the dissociation of adsorbed O3 into adsorbed O2 and O on Cl-precovered Rh(111) (4.0 Cl atoms per nm²) (A = 1.01 nm²) was studied in RPBE//rev-vdW-DF2 (remark: an adsorbed state may be short-lived; it may split as it lands; a stray imaginary mode, so a lower structure may lie near; no saddle was found on the path), where its E_max(proposed path) − E(adsorbed reactant) equals 0.13 eV. Within optB88-vdW//rev-vdW-DF2, the reaction NiI2(a) → NiI(a) + I(a) on δ-Ni2Si(100), Ni termination, b < a < c axis convention (remark: the same calculation in rev-vdW-DF2 missed its lab check; no saddle, as the path falls straight to the products; the top lies below the separated reactants or products) is found to have an E_max(proposed path) − E(adsorbed reactant) of -0.09 eV.